{"formula": "NbS2Cl2", "sg": "C2/m, No. 12", "case": "ultrathin sheet, thickness of 2 layers", "xc": "PBE0@PBE", "E_vac − E_CBM [eV]": 3.14}
{"formula": "wurtzite aluminium arsenide", "sg": "P63mc, No. 186", "case": "(11-20)-oriented surface, 10.0 Å slab", "xc": "hybrid DFT (HSE06)", "E_vac − E_CBM [eV]": 3.69, "observed": "AlAs (F-43m): electron affinity = 3.5 eV (approximate value)"}